Computed values

Crystal  Symmetry  Case  Theory  Remark  Result
NdLaTe6  -  nanosheet  PBEsol  doubtful  WF 5.0 eV
CoPd2Si6  Immm  at 2.5 GPa  SevenNet-0 (machine-learned potential)  -  volume 15 Å3/atom
VPBr  -  sheet, +2% biaxial strain in its plane  r2SCAN  doubtful  WF 4.2 eV
Mg2ZrSiO6  #25  -  PBEsol  -  mass per unit volume 3.691 g/cc; average nearest-neighbor distance 1.849 Å; length of lattice vector a 3.662 Å; unit-cell parameter b 7.052 Å; lattice constant c 4.599 Å; ⟨d⟩ from the Si site to its 5 NNs 1.762 Å